First-principles data

Within DFT (LDA), the Sr₃SiCl₂(100) surface (Immm, no. 71) (12.2 Å film) is found to have a conduction band minimum below the vacuum level of 2.72 eV.

Within PET-OMat-S (machine-learned potential), neutral antisite Ge on the Te sublattice (Ge_Te) (site 2 of 2) in GaY₈Ge₃Te₄ (R3̄m, no. 166) (32-atom cell, from the pure elements) is found to have a defect formation enthalpy ΔHf of 2.08 eV.

the SnInSe₃(001) surface (P1̄, no. 2) (7.2 Å film) was studied in DFT (r2SCAN), where its ionization potential (IP) equals 5.28 eV.

Within PET-OMat-S (machine-learned potential), MgCd3Zn2S6 (Cm) is found to have a formation energy of -0.82 eV/atom.

Bi₂SrO₄ (C2/m, no. 12) was studied in HLE16, where its calculated largest Eg near the Fermi energy equals 3.260 eV and its calculated occupied-unoccupied gap equals 3.260 eV.

Within hybrid DFT (HSE06), Pb₁₉Sn₂S₁₅Se₆ (P1, no. 1) (close pair) is found to have a calculated largest Eg near the Fermi energy of 0.531 eV and a calculated occupied-unoccupied gap of 0.531 eV.

Within BEEF-vdW, PdRh₂Ti (P4/mmm, no. 123) is found to have an electronic DOS in a window of about ±0.4 eV centered on the Fermi energy of 0.875 states/eV per atom.

the ZnAg₈Au₂(001) surface (C2/m, no. 12) (12.3 Å film) was studied in DFT (r2SCAN), where its average nearest-neighbor distance ⟨dNN⟩ equals 2.796 Å, its height difference between the highest and lowest nuclei in the film equals 11.45 Å and its shortest nearest-neighbor distance equals 2.694 Å.

Sn₅GaPt₄Y₄ (P1, no. 1) was studied in DFT (r2SCAN), where its mean Sn–neighbor distance (6 nearest neighbors) equals 2.899 Å.

Within DFT (LDA), a S-for-N substitution (S_N) in PdCo₂FeN (P2/m, no. 10) (1 in 6) is found to have an electronic DOS in a window of about ±0.4 eV centered on the Fermi energy of 1.084 states/eV per atom, a spin polarization around the Fermi energy of -47.02 %, a net magnetic moment of the simulation cell (spin only) of 33.39 μB and a largest on-site spin moment of 2.506 μB.

Within hybrid DFT (HSE06), Sr₃Na₃AsSb₂ (P6̄2m, no. 189) is found to have an atomic volume of 30.5 Å3/atom.

Within DFT (r2SCAN), a Bi-for-Ni substitution (Bi_Ni) in NiB₂SiO₆ (R3̄, no. 148) (1 in 7) is found to have a substitution energy E_sub of 3.23 eV.

BiIn₂Ni₂ (P3m1, no. 156) was studied in HLE17, where its electronic DOS in a window of about ±0.4 eV centered on the Fermi energy equals 0.455 states/eV per atom.

Within HISS+SOC, yttrium hexaboride (Pm3̄m, no. 221) is found to have an electronic DOS in a window of about ±0.4 eV centered on the Fermi energy of 0.108 states/eV per atom.

the GaFe₂Ti₃(110) surface (P4/mmm, no. 123) (4.1 Å film) was studied in DFT (r2SCAN), where its surface energy γ equals 2.11 J/m2.

A N-for-O substitution (N_O) in FeHfBa₂O₆ (Fm3̄m, no. 225) (1 in 18) was studied in HSE12s, where its net magnetic moment of the simulation cell (spin only) equals 7 μB and its largest on-site spin moment equals 2.046 μB.

Within rVV10, In₅Zn₂ZrHf₃ (Pm, no. 6) (remark: doubtful: it includes the strain energy of another functional's geometry) is found to have a formation energy referenced to the P2/m phases of Zr₄Zn₂In₅ and Hf₄Zn₂In₅ of 2.359 meV per atom.

Within DFT-PBEsol, Sn₄Au₂Cu (P1̄, no. 2) is found to have an atomic volume of 22.0 Å3/atom.

Within HSE12s, a N-for-C substitution (N_C) (site 5 of 7) in Nb₃TaTi₃C₇ (R3m, no. 160) (14.3% N) is found to have an electronic DOS in a window of about ±0.4 eV centered on the Fermi energy of 0.246 states/eV per atom.

Within DFT-PBEsol, a Si-for-Mg substitution (Si_Mg) in spinel VMg₂O₄ (1 in 8) is found to have a substitution energy E_sub of 1.57 eV.

A Cl-for-F substitution (Cl_F) in PtS₄F (P1̄, no. 2) (1 in 4) was studied in rVV10, where its d_avg (doped site to nearest atom) equals 2.136 Å and its atomic volume change ΔΩ/Ω0 equals 3.733 %.

Within hybrid DFT (HSE06), the η-manganese(II) nitride(101) surface (8.2 Å film) (remark: not the ground state) is found to have a magnetization M of 2.47 μ_B/atom.

Within PET-OMAD-S (machine-learned potential), Pt₆ZnMg₃Si₂ (R3m, no. 160) is found to have a formation energy of -0.74 eV/atom.

Within PBEsol+DMFT, a Sb-for-Si substitution (Sb_Si) (site 5 of 5) in Mo₄VSi₁₀ (I4/mmm, no. 139) (10% Sb) is found to have a maximum dynamically screened moment of a d shell in the paramagnetic state of 0.090 μB and a maximum instantaneous local moment of a d shell of 1.792 μB.

Within DFT (r2SCAN), YRu2CP (Cmcm) is found to have an electronic DOS in a window of about ±0.2 eV centered on the Fermi energy of 0.314 states/eV per atom.

tI32-BaGe₃ was studied in DFT (r2SCAN), where its electronic DOS in a window of about ±0.4 eV centered on the Fermi energy equals 0.377 states/eV per atom.

Within DFT (LDA), W₅Nb₄ (I4/mmm, no. 139) is found to have an electronic DOS in a window of about ±0.2 eV centered on the Fermi energy of 0.571 states/eV per atom.

Within PET-OMat-S (machine-learned potential), NiRu₅ (R32, no. 155) is found to have a B0 of 280 GPa.

Within MVS, a neutral O vacancy defect (Vac_O) in ZnPrSbO (P4/nmm, no. 129) (32-atom cell) is found to have a net magnetic moment of the simulation cell (spin only) of 18 μB.

A neutral native Al interstitial (Alᵢ) in Al₇GaN₇As (Pm, no. 6) (32-atom cell) was studied in DFT (LDA), where its calculated occupied-unoccupied gap equals 0.000 eV.

VGe (P213) was studied in WC (remark: doubtful: it includes the strain energy of another functional's geometry), where its formation energy equals -0.29 eV/atom.

Within rVV10, a sheet of CaI2 (R-3m) (4 layers) is found to have an ionization potential (IP) of 6.55 eV.